Calculated properties

VMoCo2Si2 in Pmn21, No. 31, +1.5% equibiaxial strain in (001), other strain components zero
functional: DFT-PBEsol
mean distance to the nearest neighbour: 2.340 Å
shortest distance from V to its first shell of neighbours: 2.540 Å
longest distance from V to its first shell of neighbours: 3.224 Å

Ir3Pb2Se2 in R-3m, No. 166
functional: DFT-r2SCAN
remark: doubtful
mean distance to the nearest neighbour: 2.586 Å
lattice constant c: 14.81 Å

gallium sesquitelluride (Ga2Te3), 2D sheet
functional: DFT-PBEsol
mean distance to the nearest neighbour: 2.750 Å
height between the outermost atoms: 6.676 Å
lattice constant a: 3.943 Å
mean distance from the Ga site to its 6 nearest neighbours: 2.828 Å

RbAu3PI in P3m1, No. 156, shear strain of +4.5% between the [11-20] and [0001] directions
functional: DFT-PBEsol
mean distance to the nearest neighbour: 2.574 Å